Computed values

PBEsol ΔSCF on r2SCAN geometries run on InGaZnO4 (P2/m), interstitial F next to interstitial H, Ga and Zn ordered in rows, charge 0, atom: F with 1 Ga at 1.93 Å, 2 Zn at 1.99 to 2.04 Å and 3 O at 2.24 to 2.32 Å, part of the defect (remark: such values missed their lab check, which had only other elements) finished: F 1s core-level shift with respect to F_O in the +1 charge state = -1.22 eV
ωB97M-V with measured sublimation enthalpies run on conversion of MoCl5(g) + 5 SiH(CH3)3(g) into elemental Mo(s) + 5 SiCl(CH3)3(g) + 5/2 H2(g) (remark: this method missed its lab check) finished: enthalpy change of the reaction at 298 K = -6.42 eV
PBEsol run on interstitial nitrogen at the coincidence boundary between NiAl(110) and the Si-terminated (111) surface of 3C-SiC, A = 1.16 nm² per solute, coincidence lattice of 10:14 surface meshes, azimuthal rotation 10.9°, SiC strained by 1.4% and -0.6% (remark: the same calculation in r2SCAN missed its lab check; an idealized interface, with no sites tried inside the SiC) finished: Δ(2γ_int) per solute atom in the Rice-Wang model, solute on the NiAl fracture surface (negative = embrittling) = 0.87 eV
rev-vdW-DF2 with HSE06 band edges run on zinc-blende aluminum antimonide, arsenic interstitial defect (As_{i}), using elemental reference phases for the atomic chemical potentials (remark: a lower state may be missing; not checked against measurements) finished: formation energy with the Fermi level at midgap = 2.37 eV, stable charge state q at midgap E_F = -1 e
transition-state theory on HSE06-D3(BJ)//r2SCAN+rVV10 run on hydroxylated monoclinic ZrO2(-111), with 4.5 bridging OH per nm², bis(ethylbenzene)molybdenum adsorbed, 1.33 nm² cell, gas at 10 Pa (remark: not checked against measurements) finished: log10(equilibrium coverage) of the molecularly adsorbed species at 250 °C, as a fraction of sites and with reactions neglected = -1.8
r2SCAN with semicore states run on amorphous In-Ga-Zn oxide (In:Ga:Zn = 1:4:1), O atom (bonded to 2 Ga and 1 Zn at 1.79 to 1.95 Å), defect-free, quenched sample 2 (remark: such values missed their lab check; a learned potential made the glass) finished: ¹⁷O quadrupolar coupling constant C_Q = 4.68 MHz
DD-PBE0 run on one N atom replacing one O atom in amorphous In-Ga-Zn oxide (In:Ga:Zn atomic ratio 2:1:3), O site, defect-free cell: d(O–Ga) = 1.86 Å, d(O–Zn) = 1.99, 2.07 Å, d(O–In) = 2.24 Å (remark: a learned potential made the glass; not checked against measurements, and a related check on crystals missed; one site in one model) finished: reaction energy for filling the oxygen vacancy with ½N2 (charge state 0 → -1, Fermi level at the CBM, negative if favorable) = -0.25 eV
scalar-relativistic r2SCAN run on an isolated pair of neutral C and Rb atoms, lowest electronic state found, head-on collision, by centre-of-mass energy (remark: not checked against measurements) finished: apsis of the collision at 1000 eV = 0.3899 Å, apsis of the collision at 3000 eV = 0.2417 Å
PBEsol on r2SCAN+rVV10 geometries run on m-ZrO2 (-111) slab in vacuum (P21/c, 6 cation layers), unpassivated, 44 Å² cell containing 2 Al_Zr and 1 oxygen vacancy, dopants in the second cation layer from the surface (remark: not checked against measurements) finished: dissolution energy of α-Al₂O₃ in the host, with monoclinic ZrO2 expelled = 1.013 eV per Al, change in vacuum-level offset upon doping (face nearer the dopants minus far face) = -0.20 eV
rev-vdW-DF2 on r2SCAN+rVV10 geometries run on one In atom adsorbed on 2% biaxially tensile-strained free-standing monolayer h-BN with a single B vacancy (remark: not checked against measurements) finished: trans-sheet penetration energy barrier measured from the as-landed position = 0.84 eV
r2SCAN ΔSCF on r2SCAN+rVV10 geometries run on clean (110)-oriented RuAl surface, C atom (in CH3; bonded to 3 H, and to 2 Ru of the surface) of reacted SiHMe3 (split into C2H6Si (on Ru), H (on Ru) and CH3 (on Ru)), 1.00 nm⁻² coverage (remark: not checked against measurements; other products may be lower) finished: core-level C 1s binding-energy shift (relative to C bonded to 3 H and Si in gaseous SiHMe3, after adding the adsorbate-free surface's work function) = -1.43 eV, initial-state part of the C 1s shift (relative to C bonded to 3 H and Si in gaseous SiHMe3, after adding the adsorbate-free surface's work function) = 1.85 eV, final-state (screening) part of the C 1s shift (relative to C bonded to 3 H and Si in gaseous SiHMe3, after adding the adsorbate-free surface's work function) = -3.28 eV
rev-vdW-DF2 run on SiClI3 adsorbed on RhSi(011) (MnP type, b < a < c setting) with Si termination (remark: some starts fell apart, so it may be short-lived) finished: ΔZPE_ads = 0 eV, q_ads (Bader) = 0.03 e, adsorption-induced work function change at a coverage of one adsorbate per 1.58 nm² = -0.24 eV, largest harmonic frequency of the adsorbed species = 517 cm^-1
r2SCAN+rVV10 run on HCOOH on amorphous SiO2 bearing 4.1 nm⁻² F, molecular adsorption, coverage 0.69 nm⁻² (remark: one small patch, and a learned potential made the glass; the surface is metastable, as it has a lower form) finished: surface distortion energy = 0.09 eV, adsorbate distortion energy = 0.01 eV, interaction term of the adsorption energy, with adsorbate and surface in their deformed geometries = -0.61 eV, nonlocal correlation contribution to the adsorption energy (dispersion) = -0.31 eV, change in zero-point vibrational energy on adsorption = 0.05 eV, highest adsorbate harmonic frequency = 3560 cm^-1
r2SCAN run on gallium nitride (GaN) (P63mc, #186), wurtzite phase, under uniaxial compressive stress in the [2-1-10] direction finished: ε_trans along [0001] at ε_axial = −12% = 1.7 %, ε_trans along [0001] at ε_axial = −14% = 2.0 %
scalar-relativistic CCSD(T) run on an isolated pair of neutral Be and C atoms, lowest electronic state found, head-on collision, by centre-of-mass energy (remark: not checked against measurements) finished: apsis of the collision at 1000 eV = 0.1585 Å, apsis of the collision at 3000 eV = 0.0754 Å
r2SCAN+rVV10//rev-vdW-DF2 run on the reaction SiFCH3* → CH3* + SiF* on Si-terminated IrSi(011) (axes b < a < c) (remark: not checked against measurements) finished: ΔE of reaction with adsorbates at infinite separation = 0.19 eV
PBEsol ΔSCF on r2SCAN+rVV10 geometries run on bare CoSi2(111) slab whose topmost trilayer is Si–Co–Si, C atom (in C3H5O; bonded to 2 H and 2 C) of reacted EtCOOH (split into C3H5O (on Co and Si) and OH (on Si)), 0.91 nm⁻² coverage (remark: its lab check passed, but had no case like this; other products may be lower) finished: E_B(C 1s) (E_F = 0, calibrated to one experimental line) = 284.44 eV
r2SCAN+rVV10//rev-vdW-DF2 run on the reaction CH2CH* → CH2C* + H* on Si-terminated C54-TiSi2(111) (remark: the same calculation in rev-vdW-DF2 missed its lab check) finished: intrinsic activation energy of the surface step, from the adsorbed reactant = 1.33 eV
CCSD(T)//ωB97X-D3(BJ) run on Ir(O)H2 → IrH2 + O (gas phase) (remark: not checked against measurements; some of this molecule's thresholds have a large triples correction) finished: 0 K bond dissociation energy = 4.51 eV
LAK on r2SCAN geometries run on Ga2O3 in the amorphous state, Ga atom (bonded to 4 O at 1.85 to 1.91 Å), pristine, quenched model 4 (remark: such values missed their lab check; a learned potential made the glass) finished: gallium-71 quadrupolar coupling C_Q = -9.5 MHz
r2SCAN run on calcium and hafnium co-doped AlN, hexagonal BN-like polymorph with planarity enforced, 25% and 25% of cation sites respectively, fully relaxed, single Al24Ca12Hf12N48 SQS (remark: not checked against measurements) finished: a = 3.586 Å, unit-cell edge c = 4.492 Å
HSE06-D3(BJ)//r2SCAN+rVV10 run on F-covered monoclinic HfO2(-111), 18.3 F atoms/nm², ligand transfer F* + GaCl3 → Cl* + GaFCl2, which hands Cl to a top Hf atom (originally bonded to 5 F and 3 O), 1.31 nm² supercell (remark: r2SCAN+rVV10 missed its lab check on barriers; a higher saddle may lie on the way; other bonds change too; the starting site has a lower form; the surface is metastable, as it has a lower form) finished: activation energy E_a, referenced to the adsorbed state = 0.70 eV, TS energy relative to separated reactants = -0.34 eV, transition-state energy relative to the adsorbed products = 0.33 eV, overall energy barrier, desorption included (largest energy rise from any state to any later state) = 1.75 eV
PBEsol run on β-Si3N4(0001) with NH2 and NH coverages of 6.0 and 6.0 nm⁻², band of the symmetric N-H stretch of hydrogen-bonded NH2 bonded to Si (one mode per cell) at the reacting site before the step N-MoF5* + NH3 → N-MoF4(NH2)* + HF (earlier: MoF6 binds at N-H and loses F as HF; one surface proton had also moved), 1.5 nm² surface cell (remark: such values missed their lab check in r2SCAN+rVV10) finished: harmonic normal-mode frequency = 3346 cm^-1
rev-vdW-DF2//r2SCAN+rVV10 run on Si(001) surface with a 2×1 surface unit cell and H termination, neutral Te atom on Si's site, 2.36 nm² supercell (remark: r2SCAN+rVV10 missed its lab check) finished: segregation energy from the ninth atomic layer to the top atomic layer, with that site's H gone to the gas as ½ H2 (negative if favourable) = -1.47 eV
r2SCAN+rVV10 run on one Ca atom on free-standing pristine hexagonal bilayer SiO2, where it lands (remark: this method missed its lab check) finished: distance from the sheet's mid-plane = 2.83 Å
r2SCAN run on P substituting for Co at the coincidence interface of Si-terminated CoSi2(111) with N-terminated WC-type TaN(0001), solute on an Co site 1.9 Å from the interface, one per 0.86 nm², 7:12 cell match, 10.9° rotation, TaN strain -2.2% and -2.2% (remark: not checked against measurements; an idealized interface, with no sites tried inside the TaN; a lower structure may exist; the clean interface may be only metastable) finished: energy change on moving the solute from a substitutional site in bulk CoSi2 to the segregation site = -0.32 eV
r2SCAN run on diamond cubic Si (Fd-3m), As on Si's site next to a vacancy of Si, in its lowest form at each charge finished: P_min (q = 0), lowest principal value of the elastic dipole tensor P_ij (P > 0 for expansion) = -20.7 eV, intermediate eigenvalue of the elastic dipole tensor in charge state 0 (positive for lattice expansion) = -4.9 eV, P_1 in the 0 charge state (elastic dipole principal values ordered P_1 ≥ P_2 ≥ P_3, positive for dilatation of the crystal) = 1.0 eV
LDA run on perovskite SrTiO3 with 4 Ca for Sr in 8 formula units, one quasi-random cell, (110) film at -2% biaxial strain, space group Pm, pseudocubic axes a ≤ b, single domain at 0 K and fixed strain (remark: the same calculation in r2SCAN+rVV10 missed its lab check; the perovskite cell's tilts and polarity may come from its cation order; for one orientation of the dopants; the cell is polar, so this may be a frozen ferroelectric's response; omits the quantum motion that keeps real SrTiO3 non-polar) finished: out-of-plane ε_r between E = −1 and +1 MV/cm = 106, induced polarization along the film normal at E = 1 MV/cm (stiffer bias polarity) = 8.31 μC/cm², out-of-plane energy storage density at 1 MV/cm (stiffer polarity) = 3.93 J/cm³
scalar-relativistic r2SCAN run on neutral Ca atom interacting with a neutral In atom in vacuum, lowest state found, E(AB) − E(A) − E(B) (remark: not checked against measurements) finished: pair potential V(r) at r = 2 Å = 3.774 eV, pair potential V(r) at r = 2.2 Å = 1.456 eV, pair potential V(r) at r = 2.4 Å = 0.237 eV, pair potential V(r) at r = 2.6 Å = -0.338 eV, pair potential V(r) at r = 2.8 Å = -0.546 eV
PBE0-D3(BJ)//ωB97X-D3(BJ) run on complex of IrCl(CO)3 with SiH2ClCH2CHCH2 formed when Ir(CH2CHCH2)(CO)3 and SiH2Cl2 exchange ligands in the gas phase, spin-zero state (remark: not checked against measurements) finished: relative enthalpy at 298 K (vs. separated reactants) = -16.2 kJ/mol
a mean-field microkinetic model on optB88-vdW//rev-vdW-DF2 (worse than guessing on published processes) run on ABC-type thermal ALD of Ru on Ru(10-15) with CpRu(CO)2Et (A), O2 (B) and H2 (C), doses: 10 Pa for 2 s then 100 Pa for 10 s then 100 Pa for 10 s, with 5 s purges (remark: this model missed its lab check; every site acts as a step edge in the model; the precursor already loosens a ligand as it lands; the model has no sink for the precursor's carbon, so any that stays limits growth) finished: ALD window start temperature (temperature scan 50 to 400 °C) = 175 °C
r2SCAN+rVV10//rev-vdW-DF2 run on CH3C(CH)N/Co(0001) adsorption system (remark: the same calculation in rev-vdW-DF2 missed its lab check) finished: reaction energy to form it from the gases CH4, NH3 and H2 = 3.21 eV